Calculated properties

Compound	System	Theory	Remark	Shortest distance from the molecule's O to the surface's Hf [Å]	Shortest distance from the molecule's Hf to the surface's O [Å]	Height of the precursor's Hf above the undisturbed layer's top heavy atom [Å]	Net Bader charge of the adsorbed molecule [e]
a-HfO2 slab with 6.7 surface OH per nm²	(cyclopentadienyl)trimethoxohafnium adsorbed on a full inhibitor layer of butanethiol (bound by BuSH + OH* → C4H9S* + H2O; 3.3 per nm²), less one molecule per cell,, 1.19 nm² periodic slab model	r2SCAN+rVV10	one patch of a glass that a learned potential made	2.19	2.18	-0.2	-0.01